r2SCAN+rVV10 predicts that MoO2Cl2 adsorbed on a full inhibitor layer of butanethiol (bound by BuSH + OH* → C4H9S* + H2O; 4.1 per nm²), less one molecule per cell, on amorphous WO3 with 4.1 OH per nm² (a model of tungsten's native oxide) (1.46 nm² cell) (remark: one patch of a glass that a learned potential made) has a closest approach of the molecule's Mo to any surface O atom of 2.23 Å, a precursor Mo height above the top non-hydrogen atom of the undisturbed layer of -2.1 Å and a net charge of the adsorbed molecule by Bader charge analysis of -0.08 e.

r2SCAN+rVV10 predicts that MoOCl4 adsorbed on Cu2O(100) with 5.6 bridging OH per nm² (a model of copper's native oxide) (1.43 nm² cell) (remark: an electron probably moves on adsorption) has a closest approach of the molecule's Mo to any surface O atom of 2.37 Å, a closest approach of the molecule's Cl to any surface H atom of 2.27 Å, a largest Mo-Cl bond stretch on adsorption of 6 % and a net charge of the adsorbed molecule by Bader charge analysis of -0.87 e.

r2SCAN+rVV10 predicts that MoOF4 adsorbed on amorphous TiO2 with 4.1 OH/nm² (slab cell with a surface area of 1.46 nm²) (remark: one patch of a glass that a learned potential made) has a closest approach of the molecule's Mo to any surface O atom of 2.01 Å, a closest approach of the molecule's F to any surface Ti atom of 2.07 Å, a largest Mo-F bond stretch on adsorption of 12 % and a net charge of the adsorbed molecule by Bader charge analysis of -0.19 e.

r2SCAN+rVV10 predicts that MoOCl4 adsorbed on amorphous SiO2 with 4.1 OH per nm² (1.45 nm² cell) (remark: one patch of a glass that a learned potential made; the slab has a lower form) has a closest approach of the molecule's Mo to any surface O atom of 2.42 Å, a closest approach of the molecule's Cl to any surface H atom of 2.36 Å, a largest Mo-Cl bond stretch on adsorption of 4 % and a net charge of the adsorbed molecule by Bader charge analysis of -0.02 e.

r2SCAN+rVV10 predicts that bis(acetylacetonato)dioxomolybdenum adsorbed on monoclinic ZrO2(-111), hydroxylated (4.5 bridging OH per nm²) (slab cell with a surface area of 1.33 nm²) (remark: includes a rearrangement of the surface) has a closest approach of the molecule's Mo to any surface O atom of 1.99 Å, a closest approach of the molecule's O to any surface Zr atom of 2.28 Å, a closest approach of the molecule's O to any surface H atom of 1.82 Å and a net charge of the adsorbed molecule by Bader charge analysis of -0.22 e.